Computed values

| Compound | Symmetry | Functional | Result |
|---|---|---|---|
| monoclinic C<sub>18</sub>H<sub>12</sub>CuN<sub>2</sub>O<sub>2</sub> | P2<sub>1</sub>/c | HSE06 hybrid DFT | calculated band gap E<sub>g</sub> 2.24 eV |
| rhombohedral BaGaF<sub>6</sub> (barium gallium fluoride) | R-3m | r2SCAN meta-GGA | Curie temperature T<sub>C</sub> 92 K; magnetic transition temperature from mean-field theory (MFT) 164 K; paramagnetic Curie temperature θ<sub>p</sub> 164 K; magnon energy bandwidth 947 meV |
| tetragonal CrNi<sub>9</sub>Si<sub>2</sub> (chromium nickel silicide) | P4/mmm | r2SCAN meta-GGA | color coordinate L* 84; color coordinate a* 2; colour coordinate b* 2; CIELAB chroma 3 |
| orthorhombic FePtO<sub>4</sub> (iron platinum oxide) | Cmmm | r2SCAN+U | minimum Fe–O interatomic distance 1.96 angstrom; minimum Pt–O interatomic distance 1.96 angstrom |
| Th2Te3O11 | P21/c | r2SCAN + spin-orbit coupling | SOC-induced valence-band spin splitting 0.00 meV; VB spin-splitting coefficient α 0.00 eV Å; CB spin splitting 0.00 meV; spin-splitting parameter α of the conduction band 0.00 eV Å |
| orthorhombic SrZn<sub>2</sub>Ti<sub>2</sub>O<sub>7</sub> (strontium zinc titanium oxide) | Imm2 | r2SCAN meta-GGA | average Bader volume per Sr atom 16.3 Å3; average Bader volume per Zn atom 9.8 Å3; average Bader volume per Ti atom 7.4 Å3; average Bader volume per O atom 13.6 Å3 |
| Ca3BN3 | P63/m | r2SCAN meta-GGA | effective mass of electrons in the (001) plane 0.35 mₑ; c-axis electron effective mass 0.78 mₑ |
| monoclinic Rb<sub>2</sub>K<sub>2</sub>V<sub>2</sub>O<sub>7</sub> (rubidium potassium vanadium oxide) | C2/m | HSE06 hybrid DFT | calculated direct band gap 5.18 eV; calculated band gap including spin-orbit coupling 5.08 eV |